## dissociation of adsorbed Mo(NH₂)F₂ into adsorbed Mo(NH)F₂ and H on Mo/N-terminated β-Mo₂N(001)
harmonic transition-state theory on rev-vdW-DF2 results
remark: this method missed its lab check on barriers
log10 of the forward rate constant in s⁻¹ (200 °C): 2.9
log10 of the forward rate constant in s⁻¹ (300 °C): 4.7
log10 of the forward rate constant in s⁻¹ (400 °C): 6.0
log10 of the backward rate constant in s⁻¹ (300 °C, per site at unit coverages): 2.0

## regular Si-O bond near the interface of SiO2 on the polar faces of GaN, 1.3 Å into the amorphous SiO2 from interface 1, the Ga face, (0001), of GaN against SiO2, total charge 0, reaction: Si-O + H2O → Si-OH + H-O
r2SCAN results
remark: one path at one site in one model; an end point may not be fully relaxed; more than one step, with one saddle converged; the products have a lower arrangement; not checked against measurements
reverse barrier: 2.01 eV

## wurtzite Al0.75Sc0.25N with La on 8.33% of the cation sites, (0001) film at -1% biaxial strain, one quasi-random Al32Sc12La4N48 cell
PBEsol results
remark: not checked against measurements
longitudinal sound speed along c at open circuit: 8.25 km/s

## O(ads) on bare Ni(100), atomic adsorption, coverage 1.04 per nm²
r2SCAN+rVV10 results
remark: this method missed its lab check
adsorption energy (negative if bound): -5.92 eV
adsorption energy (against half a free O2 molecule): -3.08 eV